Calculated properties

La2AlGe3 (Imm2, #44) by DFT-r2SCAN -> imaginary part of the interband dielectric function at 3 eV 16, imaginary part of the interband dielectric function at 5 eV 10
RbCmO2 (R-3m, #166) by DFT-r2SCAN -> oxygen 2p occupation number per atom 5.0, oxygen 2p band centre (filled states only, valence band top at zero) -2.51 eV
C20H18O (P-1, #2) by r2SCAN+rVV10 -> ⟨q_Bader⟩(C) 0.02 e, ⟨q_Bader⟩(H) 0.04 e, ⟨q_Bader⟩(O) -1.22 e
C18H17NO (P-1, #2) by r2SCAN+rVV10 -> ratio of bulk modulus to shear modulus 2.42, speed of longitudinal sound waves 3.85 km s⁻¹, sound velocity v_T (shear mode) 1.99 km s⁻¹, mean sound velocity v_m 2.22 km s⁻¹, T_D 323 K, theoretical minimum κ_L 1.0 W/(m K)
Sr6IrZn2 (P21/c, #14) by DFT-r2SCAN -> shortest Sr–Ir bond length 2.89 Å, shortest Sr–Zn bond length 3.29 Å
Sc2ZnIn2 (Amm2, #38) by DFT-r2SCAN -> μ_0M 0.078 T, spin polarization at the Fermi level 10 %
Cs3PrAc2Te6 (C2/m) by r2SCAN+rVV10 -> electron effective mass 0.50 mₑ
CsAsTe2 (P21/c) by r2SCAN+rVV10 -> ⟨q_Bader⟩(Cs) 0.78 e, ⟨q_Bader⟩(As) 0.11 e, ⟨q_Bader⟩(Te) -0.44 e